Calculated properties

compound, space group, functional, volume [A^3/atom]
CuNbMo2Se6, Cmc21, r²SCAN+rVV10, 20.0
rubidium magnesium oxide Rb2MgO2, #72, r²SCAN+rVV10, 18.6
C6In4Mg2Mo6Sc3, #165, r²SCAN, 15.3
radium tin oxide Ra3SnO, #194, HSE, 36.3